Computed values

[DFT-r2SCAN] strontium aluminum oxide (Sr2Al6O11) in Pnnm: net magnetic moment = 0.00 μB per atom
[r2SCAN+rVV10] copper tin oxide (Cu2SnO5) in Cmcm: density = 5.87 g/cm³, energy above competing phases = 180 meV/atom, cohesive energy = 4.22 eV/atom
[DFT-PBEsol] CuAuGa2Al2 in P4mm, compare: mixture: volume in PBEsol = 16.95 Å³ per atom, formation energy in PBEsol = -0.245 eV per atom
[DFT-r2SCAN] samarium molybdenum manganese germanide (Sm2MoMn3Ge4) in Pm, (11-2) facet: surface energy = 0.99 J/m²
[DFT-r2SCAN] lithium zinc beryllium oxide (Li2ZnBe2O4) in Cm: formation energy = -2.22 eV per atom
[DFT-r2SCAN] intermetallic MnFeAl10 in P312: density = 3.57 g/cm³, energy above competing phases = 76 meV/atom, cohesive energy = 3.73 eV/atom, states at Fermi level = 0.30 per eV per atom
[HSE06+D3] scandium niobium fluoride (ScNbF7) in I4/mmm: formation energy = -3.56 eV per atom
[DFT-r2SCAN] zinc aluminum oxide (Zn2Al2O5) in I2_12_12_1: theoretical least direct gap = 3.23 eV
[r2SCAN+rVV10] bismuth vanadium telluride (Bi2VTe5) in R-3m (remark: the magnetic order is undecided): net magnetic moment = 0.20 μB per atom
[diffusion Monte Carlo on cohesion (with LDA's fixed nodes)] Li3C2I in R3m: cohesive energy by diffusion Monte Carlo = 3.99 eV per atom
[PBEsol+DMFT at 600 K with a fixed double counting, paramagnetic] intermetallic Co11Ni2Ga3 in R-3m, double counting: fixed, bands: pbesol, kelvin: 600: paramagnet's gap by DMFT = 0.0 eV, paramagnet's largest lasting local moment along one axis by DMFT = 1.63 μB, largest instantaneous local moment along one axis by DMFT = 1.87 μB
[r2SCAN+U] NiSc2O3(O2) in C2/c: largest atomic moment = 1.68 μB, magnetisation = 0.00 T, lead of parallel spins over the best other order = -17 meV per magnetic atom
[r2SCAN+U] NaCu2O2 in C2/m: formation energy = -1.05 eV per atom
[r2SCAN+U+rVV10] MnRuO3(SO4) in C2221: formation energy = -1.35 eV per atom
[DFT-r2SCAN] Cu4ZnS3 in C2: formation energy = -0.35 eV per atom
[r2SCAN+rVV10] Pb3ZrO5 in P2/c, no spin: formation energy = -2.05 eV per atom
[DD-r2SCANH with spin-orbit coupling] CaC2-type barium carbide: excess of the least direct gap over the band gap by DD-r2SCANH = 0.46 eV
[DFT-r2SCAN] niobium boride (Nb4B) in Cmcm: formation energy = -0.31 eV per atom
[r2SCAN+rVV10] Si2S5 in P1: density = 2.05 g/cm³, energy above competing phases = 15 meV/atom, cohesive energy = 4.20 eV/atom
[r2SCAN+rVV10] scandium arsenide (Sc4As3) in R-3m, (0001) facet: work function = 3.47 eV
[DFT-r2SCAN] GaBN2 in P21: formation energy = -0.95 eV per atom
[r2SCAN+rVV10] CrGeV2O6 in R3: formation energy = -2.35 eV per atom
[optB86b-vdW] alpha-AuSe in C2/m: net magnetic moment = 0.00 μB per atom
[DFT-r2SCAN] Tb2FeNiC2 in P42/mnm (remark: 4f moments left out): net magnetic moment = 0.00 μB per atom
[DFT-r2SCAN] barium strontium germanide (BaSrGe) in Pnma: formation energy = -0.67 eV per atom
[r2SCAN+U+rVV10] BiCoGeO5 in C2/c: density = 7.25 g/cm³, energy above competing phases = 63 meV/atom
[DFT-r2SCAN] lanthanum ruthenium hydride (LaRuH6) in P2/c: largest atomic moment = 0.18 μB, magnetisation = 0.00 T, size of the spin polarisation at Fermi level = 0.00 %
[r2SCAN+U] magnesium mercury nickel oxide (MgHgNi2O4) in P-3m1: largest atomic moment = 1.68 μB, magnetisation = 0.00 T, lead of parallel spins over the best other order = -4 meV per magnetic atom
[DFT-r2SCAN] Al2Ge2O7 in P2/m, (102) surface (remark: may be polar): surface energy = 1.31 J/m²
[DFT-r2SCAN] BeCN2 in P6_3cm: volume = 8.1 Å³ per atom
[DFT-r2SCAN] Hf5MnSb2 in I4/mcm, (100) surface: work function = 4.17 eV
[DFT-r2SCAN] Ca2Ga(CN2)2N in Cm: net magnetic moment = 0.00 μB per atom